DFT results

[HSE06 on r2SCAN geometries] amorphous multicomponent oxide with In, Ga and Zn cations in a mole ratio of 1:3:2, O atom (neighbours Zn at 1.99 Å (which has 4 O), Ga at 2.06 Å (5 O), In at 2.22 Å (5 O), In at 2.39 Å (4 O); 3.49 Å from the defect) at an O vacancy holding one H (charge 0; as H on metal; the missing O was bonded to 1 In, 1 Ga and 1 Zn; nearest metals Zn at 1.9 Å, In at 2.2 Å, Ga at 2.9 Å, Zn at 3.3 Å and Zn at 3.7 Å) (remark: not checked against measurements; a learned potential made the glass; this form is never the stable one in HSE06): contact hyperfine parameter for O-17 = -46.7 MHz, principal ¹⁷O hyperfine coupling constant of smallest magnitude = -35.6 MHz, intermediate-magnitude principal component of the oxygen-17 hyperfine interaction = -35.8 MHz, ¹⁷O HFC tensor principal value of greatest magnitude = -68.7 MHz
[r2SCAN-D4/SMD//B3LYP-D4 with no outer waters] reaction [WO2(OH)2(H2O)2] + C3H4O4 ⇌ [WO2(C3H3O4)(OH)(H2O)] + 2 H2O in aqueous solution, ligand, in any protonation state: malonate (remark: not checked against measurements, and ωB97M-V/SMD's mean absolute error on binding constants is 8.1 log units): base-10 logarithm of the equilibrium constant at 25 °C = 1.4
[r2SCAN on r2SCAN+rVV10 geometries] freestanding Hf0.5Zr0.5O2 membrane with (101) faces and 6 cation layers, derived from the tetragonal P42/nmc polymorph, indexed on a 3.6 × 3.6 × 5.2 Å cell, Hf and Zr in alternate planes, bare, doped with 2 Gd for Hf and 1 O vacancy per 45 Å² cell, dopants in the outermost cation layer (remark: the same calculation in r2SCAN+rVV10 missed its lab check; the doped film is only metastable; the doped film is only metastable with the dopants in the middle): segregation energy (mid-film reference, negative values favorable) = -0.704 eV per Gd
[r2SCAN] a-InGaZnO4 at a low density of 5.24 g/cm³, hydroxyl's O at an O vacancy holding two H (charge +2) (remark: such values missed their lab check; a learned potential made the glass; some sites include a lasting rearrangement of the glass): mean magnitude of the ¹⁷O quadrupolar coupling constant C_Q over 8 sites = 6.18 MHz, min abs(C_Q) of ¹⁷O over 8 sites = 3.79 MHz, 8-site maximum of the magnitude of C_Q = eQV_zz/h for O-17 = 7.70 MHz, spread (1 s.d.) in the absolute value of the nuclear quadrupole coupling constant C_Q of ¹⁷O among 8 sites = 1.19 MHz
[TASK on r2SCAN geometries] Bi-doped 3C-SiC (F-43m) with 3.7% of the Si sites substituted (1.8×10²¹ cm⁻³), periodic array of neutral dopants, at the undoped r2SCAN lattice, no spin-orbit coupling (remark: the same calculation in HSE06 missed its lab check): calculated change in Eg on adding as many electrons to the undoped host in jellium = -0.053 eV, optical effective mass m*_opt of the dopant-free host with as many extra electrons and a uniform neutralizing background = 0.354 m_e, Drude plasma frequency of the pristine host with the same electron concentration and a uniform compensating background = 2.64 eV
[r2SCAN on r2SCAN+rVV10 geometries] Mo(110) with half a monolayer of O adsorbed at three-fold hollows in a (2×1) pattern, O atom (bonded to C, and to Mo of the surface) of intact adsorbed CO2, coverage 0.89 per nm²: O Bader charge (ground state) = -1.12 e, net Bader charge of the core-ionized oxygen atom, core-hole charge included = -0.73 e, gain in QTAIM electron population of the adsorbate due to the core hole (exaggerates the charge transfer) = 0.76
[LAK + Landauer transport] Σ5 (790)/(11 -3 0)[001] asymmetric tilt grain boundary in bcc Ta (remark: the same calculation in r2SCAN missed its lab check): RA = 0.884 fΩ m², ⟨R⟩ for electrons impinging from the (790) grain = 58.9 %, ⟨R⟩ for electrons impinging from the (11 -3 0) grain = 60.1 %, Landauer conductance per unit area = 0.6731 ×10¹⁵ S/m²
[LC-ωPBE-D3(BJ)/SMD//B3LYP-D4] the aqueous cleavage of the Si-O bond of Si(OSiH3)2(OH)-OSiH3 (a cluster model of SiO2) by HO2⁻ (keeping its O-O bond), 3 further explicit waters, etchant at 1 mol/L, associative path (remark: this method missed its lab check; the change with temperature is unreliable): base-10 logarithm of the per-bond Eyring rate in s⁻¹ at 80 °C and an etchant concentration of 1 mol L⁻¹ = 2.1